Calculated properties

crystal & system & functional & remark & binding energy of the Ta 4f7/2 photoemission line (zero at the Fermi level, calibrated using one measured line) [eV] \\
\hline
adsorbate-free cubic-phase TaN(100) with structural distortion & surface Ta atom (bonded to 5 N, and to Br of the adsorbate; 0.5 Å below the adsorbate-free surface's top heavy atom) beside reacted HBr (split into Br (on Ta) and H (on Ta)), adsorption density 0.65 nm⁻² & r2SCAN ΔSCF on r2SCAN+rVV10 geometries & its lab check passed, but had no case like this; the thin slab distorts; the surface is metastable, as it has a lower form; the slab is probably too thin, so it may be 0.4 eV off; its calibration, in a metal, may not carry over; other products may be lower & 23.99 \\